Simulation summary

SiO2 on 4H-SiC(11-20), O atom (bonded to 2 Si at 1.56 to 1.65 Å with an angle of 172°; 4.4 Å from the defect's centre; 4.6 Å into the amorphous SiO2 from the interface) at an O vacancy (charge -2; 2.0 Å into the amorphous SiO2 from the interface) in a stack
functional: PBEsol ΔSCF on HSE06 geometries
remark: atoms' shifts narrowly missed their lab check; one small model of the interface; its carriers may lie in a trap of the stack's own; the defect has rebonded away from its first site; not converged with the cell's size
ΔE_B(O 1s) referenced to the average line position inside the a-SiO2 layer without the defect: -1.89 eV
O 1s binding energy shift due to initial-state effects, relative to the line averaged over the interior of the amorphous SiO2 before the defect is introduced: -1.82 eV

α-cristobalite SiO2(101) with 4.9 single silanols per nm², O atom (in CH3O3Zn; bonded to 2 O) of the adsorbed product of the step O-ZnMe* + O3 → O-Zn(OOOMe)* (earlier: ZnMe2 binds at O-H and loses Me as CH4), coverage 0.61 per nm²
functional: HSE06 ΔSCF on r²SCAN+rVV10 geometries
remark: not checked against measurements; the product may have lower forms; less sure, as electrons probably drifted into a level that the hole pulls down
core-level O 1s binding-energy shift relative to O bonded to 2 O in gaseous O3: -6.95 eV